First-principles data

When intermetallic Mg$_4$RhCu (#97) (under +2.25% shear between [110] and [001]) is calculated with DFT-HSE06, the density of electronic states g(E) within roughly 0.2 eV on either side of the Fermi level is 0.175 states/eV per atom, the energy difference ΔE with respect to the unstrained lattice is 1.032 meV/atom and the shear stress τ is 0.824 GPa.
When intermetallic W$_4$Mo (#69) is calculated with DFT-PBEsol, the density of electronic states g(E) within roughly 0.2 eV on either side of the Fermi level is 0.506 states/eV per atom.
When CmNi$_2$ (#227) is calculated with DFT-PBEsol (remark: not the ground state), the density of electronic states g(E) within roughly 0.2 eV on either side of the Fermi level is 0.433 states/eV per atom, the spin polarization near E$_F$ is -13.75 %, the modulus of rigidity (Hill average) is 52.56 GPa, the VRH-averaged elastic modulus E is 140.1 GPa, the elastic stiffness constant C$_{11}$ is 193.0 GPa and the elastic stiffness constant C$_{12}$ is 112.5 GPa.
We ran DFT-HSE06 on Fe$_5$SiAs (#123) and found that its density of electronic states g(E) within roughly 0.2 eV on either side of the Fermi level is 0.320 states/eV per atom, its spin polarization near E$_F$ is -18.52 % and its largest local spin magnetic moment μ$_{spin}$ is 2.738 μ_B.
We ran DFT-r2SCAN on Ta2TiSi2C5 (P3m1) (-3% biaxial strain in the (11-20) plane) and found that its density of electronic states g(E) within roughly 0.2 eV on either side of the Fermi level is 0.232 states/eV per atom, its energy difference ΔE with respect to the unstrained lattice is 27.45 meV/atom and its half-trace of the in-plane stress tensor (compression negative) is -11.55 GPa.
We ran HSEsol on CrCuTe4 (P2/m) (-1.5% biaxial strain in the (100) plane) and found that its density of electronic states g(E) within roughly 0.2 eV on either side of the Fermi level is 0.219 states/eV per atom, its spin polarization near E$_F$ is 11.45 %, its largest local spin magnetic moment μ$_{spin}$ is 3.281 μ_B, its energy difference ΔE with respect to the unstrained lattice is 3.512 meV/atom and its half-trace of the in-plane stress tensor (compression negative) is -1.481 GPa.
We ran DFT-HSE06 on intermetallic ZrRhPtAu (#47) and found that its density of electronic states g(E) within roughly 0.2 eV on either side of the Fermi level is 0.083 states/eV per atom.
When B2 PdAl (Pm-3m) (+2.4% biaxial strain in the (001) plane) is calculated with r²SCAN+rVV10, the density of electronic states g(E) within roughly 0.2 eV on either side of the Fermi level is 0.307 states/eV per atom and the Fermi velocity averaged over the Fermi surface is 10.76 10⁵ m/s.
When intermetallic Sc$_2$Co$_3$Ga (#166) (under 5 GPa pressure) is calculated with rVV10, the density of electronic states g(E) within roughly 0.2 eV on either side of the Fermi level is 1.213 states/eV per atom.
We ran DFT-r2SCAN on intermetallic NiCu$_2$Sn$_2$ (#187) and found that its density of electronic states g(E) within roughly 0.2 eV on either side of the Fermi level is 0.241 states/eV per atom.
When Y2BiO2 (I4/mmm) (+4.5% uniaxial strain along [100]) is calculated with HISS, the density of electronic states g(E) within roughly 0.2 eV on either side of the Fermi level is 0.114 states/eV per atom and the tension-positive uniaxial stress is 4.552 GPa.
When intermetallic CdYZn$_4$ (#191) is calculated with DFT-HSE06, the density of electronic states g(E) within roughly 0.2 eV on either side of the Fermi level is 0.358 states/eV per atom.
When TiNbVW (F-43m) (+1.5% biaxial strain in the (001) plane) is calculated with DFT-r2SCAN, the density of electronic states g(E) within roughly 0.2 eV on either side of the Fermi level is 1.623 states/eV per atom, the Fermi velocity averaged over the Fermi surface is 3.783 10⁵ m/s, the energy difference ΔE with respect to the unstrained lattice is 5.520 meV/atom and the half-trace of the in-plane stress tensor (compression negative) is 3.640 GPa.
When Pb$_2$Ge$_3$C (#8) (keeping the Sn$_2$Ge$_3$C lattice) is calculated with GAM, the density of electronic states g(E) within roughly 0.2 eV on either side of the Fermi level is 0.135 states/eV per atom.
We ran BEEF-vdW on intermetallic Pt$_5$Cd (#12) and found that its density of electronic states g(E) within roughly 0.2 eV on either side of the Fermi level is 1.074 states/eV per atom.
When W$_4$Si$_3$Ge (#12) (keeping the Ti$_4$Si$_3$Ge lattice) is calculated with DFT-r2SCAN (remark: doubtful: a control may not isolate what it is meant to, or may not be quite as described), the density of electronic states g(E) within roughly 0.2 eV on either side of the Fermi level is 0.669 states/eV per atom.
When TiHf$_2$Se$_3$Te$_3$ (#156) (under uniaxial strain of +1.5% in the [11$\bar{2}$0] direction) is calculated with r²SCAN+D3(BJ), the density of electronic states g(E) within roughly 0.2 eV on either side of the Fermi level is 0.210 states/eV per atom, the energy difference ΔE with respect to the unstrained lattice is 1.594 meV/atom and the tension-positive uniaxial stress is 1.299 GPa.
We ran r²SCAN-L on Ca2IrO3 (Immm) and found that its density of electronic states g(E) within roughly 0.2 eV on either side of the Fermi level is 0.398 states/eV per atom.
When intermetallic Pt$_2$AgIn (#123) is calculated with DFT-HSE06, the density of electronic states g(E) within roughly 0.2 eV on either side of the Fermi level is 0.196 states/eV per atom, the Fermi velocity averaged over the Fermi surface is 7.729 10⁵ m/s, the modulus of rigidity (Hill average) is 59.55 GPa, the VRH-averaged elastic modulus E is 159.9 GPa, the elastic stiffness constant C$_{11}$ is 220.5 GPa and the elastic stiffness constant C$_{12}$ is 143.3 GPa.
When Ta2HfMoP4 (P3m1) (in the unit cell of Ta2NbMoP4) is calculated with r²SCAN+SOC, the density of electronic states g(E) within roughly 0.2 eV on either side of the Fermi level is 0.261 states/eV per atom.
We ran DFT-PBEsol on intermetallic Ta$_3$Mo$_2$ (#166) and found that its density of electronic states g(E) within roughly 0.2 eV on either side of the Fermi level is 0.730 states/eV per atom, its modulus of rigidity (Hill average) is 88.21 GPa, its VRH-averaged elastic modulus E is 235.4 GPa, its elastic stiffness constant C$_{11}$ is 347.9 GPa, its elastic stiffness constant C$_{12}$ is 184.9 GPa and its elastic stiffness constant C$_{13}$ is 188.2 GPa.
When intermetallic Ta$_3$Mn$_2$ (#166) is calculated with DFT (LDA), the density of electronic states g(E) within roughly 0.2 eV on either side of the Fermi level is 0.621 states/eV per atom.
When BaSrCu$_3$O$_5$ (barium strontium copper oxide) (#38) ((001) biaxial strain, ε = -3%) is calculated with DFT-HSE06, the density of electronic states g(E) within roughly 0.2 eV on either side of the Fermi level is 0.116 states/eV per atom, the energy difference ΔE with respect to the unstrained lattice is -16.92 meV/atom and the half-trace of the in-plane stress tensor (compression negative) is 1.794 GPa.
When intermetallic SrYPt$_2$ (#38) is calculated with DFT-HSE06, the density of electronic states g(E) within roughly 0.2 eV on either side of the Fermi level is 0.387 states/eV per atom and the Fermi velocity averaged over the Fermi surface is 5.686 10⁵ m/s.